Simulation summary

formula & system & functional & remark & result \\
\hline
methylated amorphous SiO2 (a model of SiOCH), with 2.8 Si-CH3 and 1.4 OH per nm² & reaction O-[C3H9Si]* + Cu(hfac)2 → O-Cu(hfac)* + [C3H9Si]hfac (Cu(hfac)2 = bis(hexafluoroacetylacetonato)copper) at a full inhibitor layer of (dimethylamino)trimethylsilane (bound by SiMe3(NMe2) + H* → SiC3H9* + C2H7N; 0.7 per nm²), 1.45 nm² cell & rev-vdW-DF2//r2SCAN+rVV10 & not checked against measurements; an unconfirmed saddle; one patch of a glass that a learned potential made; the slab may have a lower form & transition-state energy (relative to the separated reactants) 1.20 eV \\
clean (100)-oriented TiN surface & reaction [C5H9O2]* + Mo(CO)6 → [C5H9O2]Mo(CO)5* + CO at a full inhibitor layer of pivalic acid (bound by tBuCOOH → C5H9O2* + ½ H2; 3.9 per nm²), 1.78 nm² cell, gas at 10 Pa & transition-state theory on r2SCAN+rVV10 & not checked against measurements; from a constrained structure, not a true saddle; the reference layer relaxed to a lower form; with estimated vibrations & log10 of the reaction probability per collision (250 °C) -54.6 \\
disordered RuO$_{2}$ layer on Ru(0001), with 3.8 OH per nm² (a model of ruthenium's native oxide) & reaction [C5H7O2]* + Ru(EtCp)2 → EtCp* + [C5H7O2]Ru(EtCp)* (Ru(EtCp)2 = bis(ethylcyclopentadienyl)ruthenium) at a full inhibitor layer of acetylacetone (enol) (bound by Hacac + OH* → C5H7O2* + H2O; 2.5 per nm²), less one molecule per cell,, 1.57 nm² cell, gas at 10 Pa & transition-state theory on optB88-vdW//r2SCAN+rVV10 & not checked against measurements; from a constrained structure, not a true saddle; its electronic state is in doubt; one patch of a glass that a learned potential made; with estimated vibrations & log10 of the rate constant of the reaction from the adsorbed state in s⁻¹ (250 °C) -21.5 \\
OH-terminated amorphous HfO$_{2}$ (6.7 OH nm⁻²) & reaction O-H* + Hf(NMe2)4 → O-Hf(NMe2)3* + HNMe2 (Hf(NMe2)4 = tetrakis(dimethylamido)hafnium) at a full inhibitor layer of 1,2-ethanedithiol (bound by ethanedithiol + OH* → C2H5S2* + H2O; 3.3 per nm²), less one molecule per cell,, 1.19 nm² cell & optB88-vdW//r2SCAN+rVV10 & not checked against measurements; one patch of a glass that a learned potential made & reaction energy (from the separated reactants to the adsorbed products) -1.76 eV; reaction energy (from the separated reactants to the separated products) -1.61 eV \\
clean (0001) facet of Ru & reaction CoCp2 → C10H9Co* + H* (by C-H scission; CoCp2 = bis(cyclopentadienyl)cobalt) at a full inhibitor layer of (dimethylamino)trimethylsilane (bound by SiMe3(NMe2) → SiC5H14N* + ½ H2; 1.9 per nm²), 1.57 nm² cell & optB88-vdW//r2SCAN+rVV10 & not checked against measurements; the inhibitors move aside, over an unknown barrier & reaction energy (from the separated reactants to the adsorbed products) -0.98 eV \\
bare c-TaN(100) (distorted) & reaction Hf(NMe2)4 → Hf(NMe2)3* + NMe2* (Hf(NMe2)4 = tetrakis(dimethylamido)hafnium) at a full inhibitor layer of aniline (bound by aniline → C6H6N* + ½ H2; 3.9 per nm²), less one molecule per cell,, 1.54 nm² cell, gas at 10 Pa & transition-state theory on r2SCAN+rVV10 & not checked against measurements; a structure isn't fully relaxed; an upper limit; from a constrained structure, not a true saddle; its electronic state is in doubt; the final products' energy is unknown; the ideal slab's distortion is peculiar to this cell; the true top may be higher; with estimated vibrations & log10 of the net rate per site in s⁻¹, ignoring competing reactions (150 °C) -33.9; log10 of the net rate per site in s⁻¹, ignoring competing reactions (250 °C) -28.8; log10 of the net rate per site in s⁻¹, ignoring competing reactions (350 °C) -25.3 \\
OH-terminated amorphous Al$_{2}$O$_{3}$ (7.2 OH nm⁻²) & reaction O-H* + ZnEt2 → O-ZnEt* + C2H6 (ZnEt2 = diethylzinc) at a full inhibitor layer of aniline (bound by aniline + OH* → C6H6N* + H2O; 4.5 per nm²), less one molecule per cell,, 1.11 nm² cell, gas at 10 Pa & transition-state theory on optB88-vdW//r2SCAN+rVV10 & not checked against measurements; crowded by its periodic images; one patch of a glass that a learned potential made; the slab has a lower form; with estimated vibrations & Arrhenius activation energy of the reaction from the adsorbed state (250 °C) 0.89 eV; log10 of the rate constant of the reaction from the adsorbed state in s⁻¹ (250 °C) 2.3 \\
clean (110) facet of W & MoCl5 adsorbed on a full inhibitor layer of HCOOH (bound by HCOOH → CHO2* + ½ H2; 7.4 per nm²), 1.48 nm² cell & transition-state theory on r2SCAN+rVV10 & not checked against measurements; with estimated vibrations & log10 of the prefactor of molecular desorption in s⁻¹ (400 °C) 18.7; log10 of the rate constant of molecular desorption in s⁻¹ (250 °C) 0.2; log10 of the rate constant of molecular desorption in s⁻¹ (400 °C) 4.4; log10 of the rate constant of molecular desorption in s⁻¹ (550 °C) 7.0 \\
OH-terminated a-MoO$_{3}$ (4.1 OH/nm²) as a model for molybdenum native oxide & reaction O-H* + Ru(tmm)(CO)3 → O-Ru(CO)3(tmm·H)* (Ru(tmm)(CO)3 = tricarbonyl(trimethylenemethane)ruthenium) at a full inhibitor layer of bis(dimethylamino)dimethylsilane (bound by SiMe2(NMe2)2 + H* → SiC4H12N* + C2H7N; 2.0 per nm²), 1.46 nm² cell, gas at 10 Pa & transition-state theory on HSE06-D3(BJ)//r2SCAN+rVV10 & not checked against measurements; a structure isn't fully relaxed; from a constrained structure, not a true saddle; one patch of a glass that a learned potential made; the product can fall back, so it assumes a further step that takes 1 s; with estimated vibrations & log10 of the net rate per site in s⁻¹, ignoring competing reactions (150 °C) -16.2; log10 of the net rate per site in s⁻¹, ignoring competing reactions (250 °C) -15.6; log10 of the net rate per site in s⁻¹, ignoring competing reactions (350 °C) -15.3 \\
Ge(100)-(2×1), with one H on each dimer atom & reaction Ge-H* + MoCl5 → Ge-MoCl4* + HCl, 1.28 nm² cell, gas at 10 Pa & transition-state theory on r2SCAN+rVV10 & this method missed its lab check on sticking probabilities; an electron probably moves on adsorption & Arrhenius activation energy of the reaction from the adsorbed state (250 °C) 0.52 eV; log10 of the prefactor of the reaction from the adsorbed state in s⁻¹ (250 °C) 13.3; log10 of the rate constant of the reaction from the adsorbed state in s⁻¹ (250 °C) 8.3 \\
AlN(0001), with NH2 on three in four of the top Al atoms and NH3 on the rest, carrying the product of N-H* + MoO2Br2 → N-MoO2Br* + HBr & reaction MoO2Br* + H2 → MoHO2* + HBr, 1.00 nm² cell & rev-vdW-DF2//r2SCAN+rVV10 & not checked against measurements; an unconfirmed saddle; the polar slab has an unscreened field; the precursor's own reaction is doubtful & activation barrier (from the adsorbed state) 1.48 eV; transition-state energy (relative to the separated reactants) 1.40 eV \\
a-WO$_{3}$ surface (4.1 OH nm⁻²) representing the native oxide of tungsten & reaction C4H10O3P* + H2O → BuPO3H2 + OH* at a full inhibitor layer of butylphosphonic acid (bound by BuPO3H2 + OH* → PC4H10O3* + H2O; 1.4 per nm²), 1.46 nm² cell, gas at 10 Pa & transition-state theory on HSE06-D3(BJ)//r2SCAN+rVV10 & r2SCAN+rVV10 missed its lab check on layers' densities and losses; one patch of a glass that a learned potential made; with estimated vibrations & Arrhenius activation energy of desorption of the gaseous product (250 °C) 1.19 eV; log10 of the rate constant of desorption of the gaseous product in s⁻¹ (250 °C) 7.8 \\